Calculated properties

formula; space group; theory; ΔE_mix vs. C2/m MgGeO3 and C2/m MgSiO3 [meV/atom]
ordered MgSi0.5Ge0.5O3; Cm; GGA-PBE; 11.99